First-principles data

We ran RPBE at r2SCAN's lattice on Al on Si's site next to interstitial Cu in alpha-quartz SiO2 (P3221) (charge +1, C1 symmetry, local vibrational mode: the highest of 2, mostly of atoms other than the defect's Al, in a phonon gap) (remark: its lab check passed, but had no case like this) and found that its harmonic wavenumber is 916 cm-1.

We ran r2SCAN+rVV10 on the band of the wag of GeH2 bonded to two Ge (mixed with the bend of SiH bonded to Ge and two Si; one mode per cell) at the reacting site after the step Ge2H6(g) → Ge2H5* + H* (at the two atoms of one dimer (bare Si and bare Ge)) on otherwise hydrogen-saturated 2×1 silicon (001) surface (2.4 nm² surface cell) (remark: the product may have lower forms) and found that its harmonic wavenumber is 605 cm-1 and its harmonic wavenumber with D in place of H is 437 cm-1.

When the band of the bend of OH bonded to two Hf (mixed with the antisymmetric Hf-O stretch of O bonded to two Hf; the 2nd highest in wavenumber of 4 such; 2 modes per cell) at the reacting site after the step O-H* + HfCl4 → O-HfCl3* + HCl on a-HfO₂ terminated by OH at an areal density of 6.7 nm⁻² (1.2 nm² surface cell) is calculated with r2SCAN+rVV10 (remark: such values missed their lab check in r2SCAN+rVV10; one small patch, and a learned potential made the glass; the product may have lower forms), the harmonic wavenumber (intensity-weighted mean) is 820 cm-1 and the harmonic wavenumber with D in place of H is 619 cm-1.